Task: estimate the r²SCAN+SOC result for orthorhombic Zn$_3$MnO$_4$ [Pmn2$_1$, no. 31].
Answer: MCA constant 0.0099 MJ/m³ and MAE 0.0061 meV per magnetic atom

Task: estimate the r²SCAN+SOC result for orthorhombic Zr$_6$Co$_5$Cu [Immm, no. 71].
Answer: Cu orbital magnetic moment (spin quantization axis along b) 0.007 μ_B